First-principles data

- orthorhombic Al5As3Se3 (space group Pmm2, #25): r2SCAN+rVV10 K0 55 GPa
- orthorhombic Ca23Ge4TeO32 (space group Amm2, #38): r2SCAN K0 112 GPa
- triclinic Cs12Pb11GeBr24Cl12 (space group P1, #1): r2SCAN K0 17 GPa
- tetragonal intermetallic Ta2Nb5Ir (space group I4/mmm, #139): r2SCAN K0 210 GPa
- orthorhombic intermetallic FeIr5 (space group Cmmm, #65): r2SCAN K0 327 GPa
- hexagonal Ni2SbTe2 (space group P6_3/mmc, #194): r2SCAN+rVV10 K0 54 GPa
- triclinic Li4Mn3O7 (lithium manganese oxide) (space group P-1, #2): r2SCAN+U K0 109 GPa
- monoclinic Nb2PdSe6 (niobium palladium selenide) (space group C2/m, #12): PBEsol K0 33 GPa
- tetragonal HfTa4C5 (tetratantalum hafnium pentacarbide) (space group I4/m, #87): r2SCAN K0 321 GPa
- monoclinic Bi2Mn13Al4Si2O28 (space group C2/m, #12): r2SCAN+U K0 140 GPa
- monoclinic Ba2Sn3S8 (barium tin sulfide) (space group C2/m, #12): r2SCAN K0 48 GPa
- orthorhombic intermetallic La3Pd4Al4 (space group Immm, #71): r2SCAN K0 93 GPa
- Ta2MoOs (space group Fm-3m): r2SCAN K0 279 GPa
- tetragonal Nd4GeSe3 (space group I4/mmm, #139): r2SCAN+rVV10 K0 77 GPa
- Y3Zn4Al7 (space group C2/m): r2SCAN K0 86 GPa
- tetragonal intermetallic CuAl8 (space group I4/mmm, #139): r2SCAN K0 100 GPa
- Ni2Te (space group P-3m1): LDA K0 66 GPa
- orthorhombic LaMnGe2 (lanthanum manganese germanide) (space group Cmcm, #63): r2SCAN K0 73 GPa
- Cs2Li2P2Se6 (space group P21/c): r2SCAN K0 13 GPa
- monoclinic Hf2GaSi (hafnium gallium silicide) (space group P2_1/m, #11): r2SCAN K0 145 GPa
- monoclinic intermetallic Sr3IrZn3 (space group C2/m, #12): r2SCAN+rVV10 K0 38 GPa
- rhombohedral PtB (platinum monoboride) (space group R-3m, #166): r2SCAN K0 205 GPa
- hexagonal intermetallic CaAg2Zn3 (space group P6/mmm, #191): r2SCAN K0 76 GPa
- rhombohedral TlSbF6 (thallium hexafluoroantimonate) (space group R-3m, #166): r2SCAN+U K0 21 GPa